At the rev-vdW-DF2 level, the (110) facet of Al3Ti, Al-terminated, with adsorbed Al atoms (slab cell with a surface area of 1.4 nm²) (remark: lies above a mixture of thinner and denser layers in rev-vdW-DF2) shows a mean Bader charge per adsorbate (15.0 per nm²) of 0.00 e.
According to rev-vdW-DF2, an adlayer of atomic Al on Al-terminated Al3Ta(110) (1.4 nm² cell) (remark: lies above a mixture of thinner and denser layers in rev-vdW-DF2) has a mean Bader charge per adsorbate (15.1 per nm²) of 0.03 e.